Computed values

With vdW-DF-cx, we obtain for the (110) surface of MgPtAs (F-43m) (12.8 Å film) (remark: doubtful: it includes the strain energy of another functional's geometry) a specific surface energy of 1.09 J/m^2.